Simulation summary

| compound | space group | system | functional | remark | result |
|---|---|---|---|---|---|
| 1T-HfS2 | P-3m1, trigonal | N interstitial | r2SCAN+rVV10 | - | Bader charge of the N atom in charge state +1 -1.58 e; Bader charge of the N atom in charge state 0 -1.57 e; Bader charge of the N atom in charge state -1 -1.57 e |
| ScAl | Pm-3m, cubic | Zr solute, rich limits set by the pure elements or spontaneous vacancies, ignoring other compounds | optB86b-vdW on r2SCAN geometries | the same calculation in r2SCAN missed its lab check; this route is in doubt | Q (V_Sc mechanism, equilibrium, Sc-rich, from the most stable site) 3.20 eV; equilibrium activation energy Q for diffusion via Sc vacancies in the Al-rich limit, measured from its lowest-energy site 1.69 eV |
| a shorted capacitor of wurtzite Al0.67Sc0.33N (0001) between Pt(111) electrodes | - | 8 cation planes thick, ordered alloy with zigzag chains of the rarer cation, fcc Pt strained to fit the film, abrupt single-domain model, with Ga in place of all the outermost cations at its top interface, at the top electrode | RPBE on r2SCAN+rVV10 geometries | the same calculation in r2SCAN+rVV10 missed its lab check; includes any change in the interface's bonding | ferroelectric modulation of the electron barrier height (polarisation away from minus towards the electrode) -0.60 eV |
| Al3Zr | I4/mmm | interstitial F next to a vacancy of Zr, D023 structure | PBEsol + defect scattering theory | not checked against measurements | isotropic average of the dilute-limit defect resistivity per at.% 61.8 μΩ cm per at.% |
| Nb2N | P-31m, trigonal | Pt solute, rich limits set by the pure elements or spontaneous vacancies, ignoring other compounds | RPBE on r2SCAN geometries | not checked against measurements; a lower, disordered structure isn't counted; this route is in doubt | activation energy for interstitial diffusion at equilibrium under Nb-rich conditions, referenced to the most stable site 4.06 eV; activation energy for interstitial diffusion at equilibrium under N-rich conditions, referenced to the most stable site 5.27 eV |
| Si3H8(ads) → SiH3SiH2SiH2(ads) + H(ads) on Si-terminated tetragonal WSi2(112), N(CH3)2-precovered at 4.0 nm⁻² | - | 1.24 nm² cell | RPBE//rev-vdW-DF2 | the reactant is unbound in this method, so this means little | reaction barrier measured from the adsorbed reactant 1.42 eV |
| ZnInGaO4 | R3m, rhombohedral | K replacing In, ordered model, charge -2 | r2SCAN | - | off-centre shift of potassium relative to the lattice site 0.11 Å |
| one chlorine atom introduced into the amorphous Ru70Ta30 structure | - | mean over cells | r2SCAN on a learned potential's geometries | an unconverged hop may be higher; a learned potential made the glass | average hop length on the easiest percolating route 1.3 Å |
| initially clean monoclinic WO3(001) with 1.8 O atoms per nm² replaced by S | - | reaction O(surface) + H2S(g) → S(surface) + H2O(g), 1.08 nm² cell | RPBE//r2SCAN+rVV10 | not checked against measurements | mean ΔE_rxn from zero up to this coverage 0.20 eV; mean differential reaction energy over the coverage step from 0.9 per nm² to this coverage 0.21 eV |
| Hf0.5Zr0.5O2:Cr (12.5 cat%) in the monoclinic P21/c phase with compensating V_O on 3.12% of sites | - | stress-free, one quasi-random Hf14Zr14Cr4O62 cell | r2SCAN+rVV10 | - | mean Bader charge on Zr atoms 2.67 e |
| zinc blende GaP | F-43m, cubic | defect pair of Si replacing Ga and O replacing P, charge -1, spin 1/2, about C1 symmetry, nucleus: P with 4 Ga at 2.35 to 2.57 Å, 2.57 Å from the atom with the most spin | HSE06 | this charge is never the stable one | Voronoi atomic spin population ρ 0.044 electrons; net s-electron spin within the atom's projector augmented-wave sphere 0.012 electrons; p contribution to the site's PAW-sphere spin magnetisation 0.008 electrons; Nd↑ − Nd↓ in the atom's PAW sphere 0.003 electrons |
| Ga_i point defect near the interface of a-HfO2 on a-In3GaZn2O8 | - | 0.1 Å into the amorphous HfO2 from interface 2, bonded to 5 O at charge +3, Fermi level at the VBM of amorphous In3GaZn2O8, against α-Ga | HSE06 | one site in one model; includes a wider rearrangement of the stack; not converged with the cell's size; a hybrid's energy for a metal is a doubtful reference; not checked against measurements | ΔHf (q = +3) -8.27 eV |
| single In atom inserted into an amorphous SiCN:H network with 21 at.% H | - | Fermi level at mid-gap | r2SCAN | not checked against measurements; the glass is a bond-switching model; the cell was lower at charge 0, which isn't counted; the guest binds to a flaw of the glass in some cells | minimum-energy charge state q 1 e |
| reaction Ru(EtCp)(dmpd)* → Ru(EtCp)* + dmpd* on Ru(0001) precovered with 7.5 NH per nm² | - | 1.59 nm² cell, dmpd: 2,4-dimethylpentadienyl | rev-vdW-DF2 | this method missed its lab check on clean surfaces' barriers; the layer has a lower arrangement that the search missed; DFT didn't follow the whole path | reaction barrier measured from the adsorbed reactant 1.85 eV; Ea,app (from the gas-phase reactant) 1.02 eV |
| amorphous InZnO_x (In/Zn = 2/1) | - | Zn atom (bonded to 4 O at 1.97 to 2.04 Å), defect-free, quenched sample 8 | r2SCAN with semicore states | such values missed their lab check; a learned potential made the glass | C_Q(⁶⁷Zn) 31.6 MHz |
| amorphous In-Ga-Zn oxide (In:Ga:Zn = 1:3:6) | - | O atom (bonded to 2 Ga and 1 Zn; 3.04 Å from the defect) (the lower in coupling of 2 such) at an O vacancy (charge 0; the missing O was bonded to 1 Ga and 3 Zn; nearest metals Zn at 1.5 Å, Ga at 1.6 Å, Zn at 2.0 Å, Zn at 2.7 Å and Zn at 3.5 Å) | LAK on r2SCAN geometries | such values missed their lab check; a learned potential made the glass | NQCC C_Q for ¹⁷O 5.02 MHz |
| diamond cubic Si | Fd-3m, cubic | defect pair of a substitutional Zn dopant and a substitutional Bi dopant, charge 0, spin 1/2, about Cs symmetry, nucleus: Si with 1 Zn at 2.33 Å and 3 Si at 2.33 to 2.35 Å, 4.03 Å from the atom with the most spin, mean of 2 alike | PBEsol on HSE06 geometries | probably depends on the cell's size | Voronoi atomic spin population ρ 0.032 electrons |
| rutile TiO2 | P4_2/mnm, tetragonal | Ir replacing Ti, net spin 0 μB at charge -1 and 1 μB at charge -2 | HISS | depends on the cell's size; such values missed their lab check | E(q = -1, Req of q = -2) − E(q = -1, Req of q = -1) 1.08 eV; Huang–Rhys factor on the q = -1 potential energy surface, starting from the q = -2 structure 16; effective phonon energy ħΩ in charge state -1, along the -1/-2 configuration coordinate 61 meV; effective phonon energy ħΩ in charge state -2, along the -1/-2 configuration coordinate 57 meV |
| fluorinated monoclinic HfO2(001), with 7.6 bridging F per nm² | - | surface Hf atom (bonded to 4 O and 2 F, and to C of the adsorbate; 1.1 Å below the adsorbate-free surface's top heavy atom) beside intact adsorbed CO, coverage 0.95 per nm² | r2SCAN+rVV10 | one of several forms of this termination; the surface is metastable, as it has a lower form | minimum bond distance r_min(Hf–O) 1.94 Å; max. Hf-O bond distance 2.21 Å; minimum bond distance r_min(Hf–F) 2.10 Å; max. Hf-F bond distance 2.15 Å; Hf(surface)-C(adsorbate) bond distance 2.51 Å |
| rs-MgO (16-f.u. supercell, 8 Mg replaced with Be) | - | one quasi-random cell, stress-free, space group P1, pseudocubic axes a ≤ b ≤ c | r2SCAN+rVV10 | this method missed its lab check; the rock-salt cell is probably only metastable; the rock-salt cell is far from its ideal form | frequency of the soft mode polarized along a 164 cm-1; b-axis soft-mode frequency 509 cm-1; wavenumber of the soft transverse optical phonon polarised along c 188 cm-1; a-axis soft-mode contribution normalized to the a-axis ionic dielectric constant 0.08; soft-mode dielectric strength normalised to the sum over all polar phonons (E ∥ b) 0.06; ratio of the soft-mode dielectric strength to the ionic permittivity along c 0.14 |
| fluorinated α-Al2O3(1-102) with 8.2 terminal and 8.2 bridging F per nm² | - | surface Al atom (bonded to 3 F, and to Cl of the adsorbate; 0.4 Å above the adsorbate-free surface's top heavy atom) beside reacted HfCl4 (split into Cl3Hf (on F) and Cl (on Al)), coverage 0.82 per nm² | PBEsol ΔSCF on r2SCAN+rVV10 geometries | its lab check passed, but had no case like this; the surface is metastable, as it has a lower form; other products may be lower | Al 2p3/2 CLS relative to the substrate component 0.58 eV |
| amorphous Si3N4 slab bearing 4.3 NH2 and 4.3 NH per square nanometer of surface | - | etch step (*N)2(*NH)Si(NH2) + HF(g) + HF(g) → (*N)2SiF(NH2)···*NH2 + HF(g) (HF adding across the Si-N back bond (to *NH), with a second HF as the proton's relay), at the Si that starts bonded to N at 1.71, N at 1.71, N at 1.81 and N at 1.85 Å, 1.16 nm² cell | HSE06-D3(BJ)//r2SCAN+rVV10 | r2SCAN+rVV10 missed its lab check on barriers; a higher saddle may lie on the way; a proton is already shared or passed in the adsorbed state; its edge-sharing tetrahedra may be unusually reactive; one patch of a glass that a learned potential made; one site of one small amorphous model; other bonds change too; the saddle covers only a later part of the step; the surface is metastable, as it has a lower form | intrinsic activation barrier (referenced to the adsorbed reactants) 1.22 eV |
| (SH + H)/Ge(100)-(2×1) with one pair on every dimer and all pairs oriented alike along the row | - | band of the Ge-H stretch of GeH bonded to three Ge (one mode per cell) at the reacting site before the step S-H* + MoO2Cl2 → S-MoO2Cl* + HCl, 1.3 nm² cell | PBEsol | - | average bond length for the stretching mode 1.549 Å |
| YAG (Y3Al5O12) | - | Re replacing Al, on the 16a site with 6 O neighbours at a mean 1.92 Å | DD-RSH-CAM | spin-orbit coupling matters here, and is left out; less sure for a partly filled d or f shell; the carriers may be the host's own; a charge may not be stable; the host's gap may be too wide | (4+/3+) transition level above the valence band 1.15 eV; (4+/3+) transition level below the conduction band 6.93 eV |